Simulation summary

ωB97M-V//r2SCAN+rVV10 predicts that the reaction Hf(NEtMe)4 → HfC12H32N4(H)* (in which the surface's O-H bond parts, with what it took from the surface in brackets; Hf(NEtMe)4 = tetrakis(ethylmethylamido)hafnium) at a full inhibitor layer of bis(dimethylamino)dimethylsilane (bound by SiMe2(NMe2)2 + H* → SiC4H12N* + C2H7N; 1.7 per nm²) on amorphous HfO₂ with 6.7 OH per 100 Å² of surface (1.19 nm² cell) (remark: not checked against measurements; one patch of a glass that a learned potential made) has an ETS relative to the separated reactants of -0.64 eV and a change in transition-state energy due to the inhibitor (inhibited − uninhibited, most favorable site on each) of 1.01 eV.
transition-state theory on optB88-vdW//r2SCAN+rVV10 gives the reaction O-H* + TiBr4 → O-TiBr3* + HBr at a full inhibitor layer of (dimethylamino)trimethylsilane (bound by SiMe3(NMe2) + H* → SiC3H9* + C2H7N; 2.8 per nm²), less one molecule per cell, on amorphous SiO₂ with 4.1 OH per 100 Å² of surface (1.45 nm² cell, gas at 10 Pa) (remark: not checked against measurements; one patch of a glass that a learned potential made; the slab has a lower form; with estimated vibrations) an Arrhenius activation energy of the surface reaction starting from the adsorbed state at 400 °C of 0.68 eV, a log10 of the first-order rate constant for reaction of the adsorbed species, in s⁻¹, at 400 °C of 7.7, a log10(k_rev/s⁻¹) at 400 °C of 9.2, an Arrhenius desorption energy E_des of the gaseous product, T = 400 °C of 0.28 eV, a log10(k_des/s⁻¹) of the gaseous product at 400 °C of 12.9 and a log10 of the reactive sticking probability at 400 °C of -5.0.
rev-vdW-DF2//r2SCAN+rVV10 predicts that H2O adsorbed on a full inhibitor layer of butylamine (bound by BuNH2 → C4H10N* + ½ H2; 6.1 per nm²) on pristine W(110) (1.48 nm² cell) (remark: r2SCAN+rVV10 missed its lab check on layers' densities and losses) has a molecular adsorption energy, E(surface + molecule) − E(surface) − E(molecule) of -0.10 eV.
transition-state theory on optB88-vdW//r2SCAN+rVV10 predicts that the reaction Hf(MeCp)2Me2 → Hf(MeCp)Me2* + MeCp* (Hf(MeCp)2Me2 = dimethylbis(methylcyclopentadienyl)hafnium) on bare Cu(111) (1.48 nm² cell, gas at 10 Pa) (remark: r2SCAN+rVV10 missed its lab check on sticking probabilities; the saddle may be that of another motion; with estimated vibrations) has a log10 of the first-order rate constant for reaction of the adsorbed species, in s⁻¹, at 250 °C of -3.4.
transition-state theory on rev-vdW-DF2//r2SCAN+rVV10 predicts that the reaction O-H* + HfCl4 → O-HfCl3* + HCl at a full inhibitor layer of (dimethylamino)trimethylsilane (bound by SiMe3(NMe2) + H* → SiC3H9* + C2H7N; 3.3 per nm²), less one molecule per cell, on Si₀.₅Ge₀.₅(100) with OH on the Si end and H on the Ge end of each dimer, placed on alternate sides of the row (1.22 nm² cell, gas at 10 Pa) (remark: not checked against measurements; one random arrangement of the alloy; with estimated vibrations) has an Arrhenius activation energy of the surface reaction starting from the adsorbed state at 250 °C of 0.73 eV, a log10 of the first-order rate constant for reaction of the adsorbed species, in s⁻¹, at 250 °C of 6.1, a log10(k_rev/s⁻¹) at 250 °C of 11.3 and a log10 of the reactive sticking probability at 250 °C of -3.3.
transition-state theory on optB88-vdW//r2SCAN+rVV10 gives tricarbonyl(trimethylenemethane)ruthenium adsorbed on a full inhibitor layer of acetic acid (bound by AcOH → C2H3O* + O* + ½ H2; 3.9 per nm²), less one molecule per cell, on pristine Mo(110) (1.54 nm² cell) (remark: not checked against measurements; it binds more strongly between the inhibitors; rates may be too high at low temperature; with estimated vibrations) a log10[k_des,mol (s⁻¹)] at 150 °C of 11.8.
r2SCAN+rVV10 predicts that dicarbonyl(cyclopentadienyl)(ethyl)ruthenium adsorbed on a full inhibitor layer of bis(dimethylamino)dimethylsilane (bound by SiMe2(NMe2)2 → SiC4H12N* + C2H6N*; 1.1 per nm²), less one molecule per cell, on bare TiN(100) (1.78 nm² cell) has a shortest distance from the molecule's O to the surface's Ti of 2.28 Å, a vertical position of the precursor's Ru atom relative to the topmost non-hydrogen atom of the unperturbed layer, positive above of 1.4 Å and a net molecular charge in the adsorbed state (Bader partitioning) of -0.45 e.
rev-vdW-DF2//r2SCAN+rVV10 gives the reaction HfCp(NMe2)3 → Hf(C5H5)(NMe2)2* + NMe2* (HfCp(NMe2)3 = (cyclopentadienyl)tris(dimethylamido)hafnium) on Ru(0001) at full monolayer H* coverage on fcc sites (1.01 nm² cell) (remark: r2SCAN+rVV10 missed its lab check on barriers; an approximate top, which may be no true saddle; crowded by its periodic images) an ETS relative to the separated reactants of 0.68 eV.